r²SCAN+rVV10 run on a free-standing (111) film of 8 cation layers cut from polar orthorhombic (Pca21) Hf0.5Zr0.5O2, polar axis c, Hf and Zr in alternate planes, with 1 × (F⁻ added on the positive face and O replaced by F on the negative face) per 45 Å² cell (remark: not checked against measurements) finished: change from the bulk in the spacing between cation layers 7 and 8 (counted from the polarization's positive face) = -0.4 %
r²SCAN+rVV10 run on a free-standing (01-12) film of 14 cation layers cut from α (corundum, R-3c) Al2O3, indexed on a 4.8 × 4.8 × 13.0 Å cell, bare (remark: this method missed its lab check) finished: change from the bulk in the spacing between cation layers 7 and 8 (counted from the surface, mean of both faces) = -0.1 %
r²SCAN+rVV10 run on substrate-free ZrO₂ film with a thickness of 8 cation layers, cut parallel to the (101) plane of the polar Pca21 crystal, polar axis c, with 1 × (O²⁻ added on the positive face and O²⁻ taken off on the negative face) per 37 Å² cell (remark: not checked against measurements) finished: change from the bulk in the spacing between cation layers 7 and 8 (counted from the polarization's positive face) = -6.8 %
r²SCAN+rVV10 run on substrate-free HfO₂ film with a thickness of 8 cation layers, cut parallel to the (011) plane of the polar Pca21 crystal, polarization axis c, +1.5% applied biaxial strain, adsorbate-free (remark: this method missed its lab check; it may have no barrier to the lower form; only metastable) finished: change from the bulk in the spacing between cation layers 7 and 8 (counted from the polarization's positive face) = -20.3 %
r²SCAN+rVV10 run on free-standing rs-MgO(100) (bulk space group Fm-3m, thickness of 8 cation layers), double-sided adsorption, 2 HCl per side per (2×2) cell of 35 Å² (remark: not checked against measurements; sensitive to the arrangement of H) finished: change from the bulk in the spacing between cation layers 7 and 8 (counted from the face with the higher vacuum level) = 2.6 %
r²SCAN+rVV10 run on a free-standing (11-20) film of 16 cation layers cut from wurtzite (P63mc) GaN, bare (remark: this method missed its lab check) finished: change from the bulk in the spacing between cation layers 7 and 8 (counted from the surface, mean of both faces) = -0.1 %, change from the bulk in the spacing between cation layers 8 and 9 (counted from the surface, mean of both faces) = -0.1 %
r²SCAN+rVV10 run on substrate-free TiO₂ film (tetragonal rutile, P42/mnm) with (001) orientation and 10 layers of cations, double-sided adsorption, 12 H₂O per side per (2×2) cell of 84 Å² (remark: not checked against measurements; some molecules are loosely bound and turn easily; sensitive to the arrangement of H) finished: change from the bulk in the spacing between cation layers 7 and 8 (counted from the face with the higher vacuum level) = 3.2 %, change from the bulk in the spacing between cation layers 8 and 9 (counted from the face with the higher vacuum level) = -3.4 %, change from the bulk in the spacing between cation layers 9 and 10 (counted from the face with the higher vacuum level) = 4.6 %
r²SCAN+rVV10 run on unsupported w-AlN(0001) film (P6_3mc, 10 cation layers), nothing adsorbed on either face (remark: this method missed its lab check) finished: change from the bulk in the spacing between cation layers 7 and 8 (counted from the polarization's positive face) = -0.8 %, change from the bulk in the spacing between cation layers 8 and 9 (counted from the polarization's positive face) = -0.7 %, change from the bulk in the spacing between cation layers 9 and 10 (counted from the polarization's positive face) = -1.0 %